{"formula": "EtI adsorbed on bare Ru(0001)", "case": "coverage 0.99 per nm², reacted: split into C2H5 (on Ru) and I (on Ru), 1 I-C bond opened", "xc": "vdW-DF2", "remark": "the same calculation in r2SCAN+rVV10 missed its lab check; other products may be lower", "reactive adsorption energy from the gas (negative if exothermic) [eV]": -1.93}
{"formula": "SiH2I2 adsorbed on bare amorphous InGaZnO4", "case": "coverage 0.86 per nm², reacted: split into SiH2I (on O) and I (on Zn), 1 I-Si bond opened", "xc": "rev-vdW-DF2//r²SCAN+rVV10", "remark": "not checked against measurements; one small patch, and a learned potential made the glass; other products may be lower", "reactive adsorption energy from the gas (negative if exothermic) [eV]": -2.88}
{"formula": "TiCl4/GaAs(110)-(OH,H) with one OH on every top Ga and one H on every top As", "case": "coverage 0.74 per nm², reacted: split into TiOCl3 (with O from the surface, unbound) and Cl (on Ga), 1 Ti-Cl bond opened", "xc": "HSE06-D3//r²SCAN+rVV10", "remark": "not checked against measurements; the surface is metastable, as it has a lower form; other products may be lower", "reactive adsorption energy from the gas (negative if exothermic) [eV]": -2.05}
{"formula": "GeCl4 adsorbate on a bare germanium (100) substrate, p(2×2) buckled-dimer surface", "case": "coverage 0.78 per nm², reacted: split into GeCl2 (on Ge) and 2 × Cl (on Ge), 2 Ge-Cl bonds opened", "xc": "rev-vdW-DF2//r²SCAN+rVV10", "remark": "the same calculation in r2SCAN+rVV10 missed its lab check; other products may be lower", "reactive adsorption energy from the gas (negative if exothermic) [eV]": -2.88}